Computed values

Ta2Co (space group I4/mcm) by PBEsol+DMFT at 600 K with a fixed double counting, paramagnetic -> paramagnet's gap by DMFT 0.0 eV, mass enhancement by DMFT 1.10, electronic heat capacity coefficient γ by DMFT, per formula unit 5.9 mJ/(mol K²), largest instantaneous local moment along one axis by DMFT 1.43 μB, paramagnet's largest lasting local moment along one axis by DMFT 0.10 μB; vs experiment: band gap = 0 eV (C16, a metal, no gap)
GaCrF6 (space group R-3) by r2SCAN+U -> largest atomic moment 2.42 μB, magnetisation 0.38 T, lead of parallel spins over the best other order 1 meV per magnetic atom